* tetragonal Ta8Ru3In in #123: GGA-PBEsol (remark: without LO-TO splitting) top optical phonon 206 cm-1
* trigonal ordered HfSe1.75Te0.25 in #156, (0001) plane strained biaxially by -4.5%: HSE06+D3(BJ) calculated band gap 0.00 eV